First-principles data

At the PBEsol level, Mg3ZnSeS2Te [Fmm2] shows a hole conductivity effective mass (directional harmonic mean) of 0.624 mₑ and an energy measured from that of the Pmm2 ordering with an unlike-pair fraction of 57% of -10.59 meV atom⁻¹.